Computed values

Formula & Symmetry & Method & Remark & top zone-centre optical mode [cm-1] \\
\hline
GeNbCSn & P3m1, No. 156 & MACE-MPA-0 (machine-learned potential) & without LO-TO splitting & 603 \\
magnesium tin nitride & P3m1, No. 156 & PET-OMat-S+D3(BJ) (machine-learned potential) & without LO-TO splitting & 646 \\
hafnium zirconium titanium nitride Hf3Zr2TiN6 & Cm, No. 8 & MACE-MPA-0 (machine-learned potential) & without LO-TO splitting & 515 \\
AgCuNiSn & F-43m & PET-OMat-S (machine-learned potential) & without LO-TO splitting & 171 \\